{"formula": "monoclinic ScV2O6", "sg": "Cm", "xc": "r²SCAN+U", "electron mass (along b) [m_e]": 1.8, "electron mass (at 12° from a) [m_e]": 13, "electron mass (at 12° from the normal to the ab plane) [m_e]": 36}
{"formula": "Ba2BiCoO5", "sg": "Cmc21", "xc": "r²SCAN+U", "electron mass (along a) [m_e]": 43, "electron mass (along c) [m_e]": 48}